Calculated properties

## CH adlayer on the Co(0001) surface, slab cell with a surface area of 0.85 nm²
rev-vdW-DF2 results
remark: not checked against measurements; the program warned about an electronic state
mean formation energy per adsorbate (9.4 per nm², against CH4(g) and H2(g)): 0.97 eV
mean formation energy per adsorbate (11.8 per nm², against CH4(g) and H2(g)): 1.08 eV

## vapor-phase conversion of NbF5 and SiCl4 into NbClF4 and SiCl3F by exchange of ligands
r2SCAN-D4//ωB97X-D3(BJ) results
remark: not checked against measurements
activation enthalpy at 298 K (from separated reactants, singlet path): 58.6 kJ/mol

## the gas-phase reaction Ta(OtBu)5 + H2S → Ta(OtBu)4(SH) + tBuOH
PBE0-D3(BJ) results
remark: not checked against measurements; the saddle lies below the separated products; the barrier from the reactants' complex may be much higher
activation enthalpy at 298 K (one step, from separated reactants): -5.9 kJ/mol
activation entropy at 298 K and 1 bar (one step, from separated reactants): -177 J/(mol K)

## SiO2 film on a relaxed Si0.75Ge0.25(001) substrate, O atom (bonded to 2 Si at 1.62 Å with an angle of 142°; 5.5 Å into the amorphous SiO2 from the interface) in a stack
HSE06 results
remark: one small model of the interface; the alloy is an ordered stand-in
intrinsic-atomic-orbital (IAO) charge of O (ground state): -0.91 e

## a-InGaZnO4, O atom (neighbours Ga at 1.85 Å (which has 5 O), In at 2.14 Å (6 O), In at 2.24 Å (6 O)), sample 2, generated by quenching, no defect introduced, smeared by 1 eV, energy axis anchored to the peak position measured for ZnO
r2SCAN with a full core hole results
remark: not checked against measurements; a learned potential made the glass
peak cross-section of the O K-edge absorption (1st of 3 peaks): 0.93 Mb
peak cross-section of the O K-edge absorption (2nd of 3 peaks): 0.69 Mb
peak cross-section of the O K-edge absorption (3rd of 3 peaks): 0.34 Mb

## c-BP, carbon interstitial, net charge +1, 1 unpaired e⁻, 1E20 defects/cc, free-carrier scattering omitted
HSE06 (partly with r2SCAN force constants) + T-matrix and Boltzmann transport results
remark: the same calculation in r2SCAN missed its lab check on dopants that give free carriers; leaves out scattering by the defect's spin or reorientation; from a small supercell, whose images affect the defect strongly
mean phonon-defect scattering rate (1.5 THz): 0.15 ns⁻¹
mean phonon-defect scattering rate (2 THz): 0.53 ns⁻¹
mean phonon-defect scattering rate (3 THz): 3.7 ns⁻¹
mean phonon-defect scattering rate (4 THz): 20 ns⁻¹
mean phonon-defect scattering rate (6 THz): 140 ns⁻¹
mean phonon-defect scattering rate (8 THz): 110 ns⁻¹

## cubic LaB6 in Pm-3m, r2SCAN-relaxed structure
r2SCAN results
ballistic conductance per area (across the (001) plane): 0.474 ×10¹⁵ S/m²
ballistic conductance per area (across the (110) plane): 0.440 ×10¹⁵ S/m²
ballistic conductance per area (across the (111) plane): 0.450 ×10¹⁵ S/m²

## gaseous SiMe3F, name: fluorotrimethylsilane
PBE0-D3(BJ)//ωB97X-D3(BJ) results
remark: not checked against measurements
vertical ionization energy: 10.60 eV
adiabatic ionization energy: 9.68 eV

## beta-Ga2O3, vacant gallium site, Ga site with O coordination number 4 and average bond distance 1.84 Å, supercell moment 3 μB for charge +2, 2 μB for charge +1
HSE06 results
remark: the same atoms are lower as another defect; the spin is unsure
mass-weighted displacement ΔQ between the charge states (+2/+1): 2.87 amu^½ Å
largest displacement of an atom between the charge states (+2/+1): 0.26 Å

## zinc-blende Si0.5Ge0.5 in F-43m, vacant silicon site, an ordered alloy, charge -2, spin 1, about C3v symmetry, nucleus: Si with 4 Ge at 2.40 to 2.44 Å, 4.45 Å from the atom with the most spin, mean of 3 alike
HSE06 results
remark: the ground state is unsure; rough, as it's sensitive to the k-mesh; the isotropic part lacks core polarization
principal ²⁹Si hyperfine value (smallest in size): -4.35 MHz
principal ²⁹Si hyperfine value (middle in size): -4.40 MHz
principal ²⁹Si hyperfine value (largest in size): -7.52 MHz

## gas-phase dissociation SnEt3Cl → SnEt3 + Cl
r2SCAN-D4//ωB97X-D3(BJ) results
remark: not checked against measurements
bond dissociation energy at 0 K: 4.22 eV

## an isolated pair of neutral H and O atoms, lowest electronic state found, classical scattering by the repulsive part of the potential, by centre-of-mass energy
scalar-relativistic LDA results
remark: not checked against measurements
momentum-transfer cross section (at 100 eV): 0.372 Å²
momentum-transfer cross section (at 300 eV): 0.151 Å²
momentum-transfer cross section (at 1000 eV): 0.0381 Å²

## pristine copper (111) substrate, surface Cu atom (bonded to 9 Cu, and to N of the adsorbate; 0.1 Å above the adsorbate-free surface's top heavy atom; one of 2 alike) beside intact adsorbed Me2NNH2, adsorption density 1.14 nm⁻²
r2SCAN on r2SCAN+rVV10 geometries results
Bader charge of Cu (ground state): 0.12 e
Bader charge of Cu (with the core hole, counting its charge): 0.62 e
range of the initial-state Cu 2p3/2 shifts over the like atoms (highest less lowest): 0.08 eV

## one Na atom on unsupported 1H-MoS2 monolayer with three S columns removed around a single ring
rev-vdW-DF2 on r2SCAN+rVV10 geometries results
remark: the same calculation in r2SCAN+rVV10 missed its lab check
binding energy (at its deepest site, against the free atom, positive if bound): 2.85 eV
energy relative to the free atom (at the transition state for passing through): 1.51 eV
energy relative to an adatom on the pristine sheet (at its deepest site): -1.66 eV
energy relative to an adatom on the pristine sheet (at the transition state for passing through): 2.70 eV

## bond scission of adsorbed CH2CHCHCH2O that gives CH2CHCHCH2* and O* on iridium (211)
optB88-vdW//rev-vdW-DF2 results
remark: the same calculation in rev-vdW-DF2 missed its lab check
activation barrier from the adsorbed reactant: 1.14 eV

## a-SiO2 (4.1 OH/nm²), reaction [C4H7O2]* + MoO2Cl2 → Cl* + [C4H7O2]MoO2Cl at a full inhibitor layer of butanoic acid (bound by nPrCOOH + OH* → C4H7O2* + H2O; 3.4 per nm²), less one molecule per cell,, in-plane cell area 1.45 nm²
rev-vdW-DF2//r2SCAN+rVV10 results
remark: not checked against measurements; from a constrained structure, not a true saddle; one patch of a glass that a learned potential made; the slab has a lower form
transition-state energy (relative to the separated reactants): 0.82 eV
activation barrier (from the adsorbed state): 1.46 eV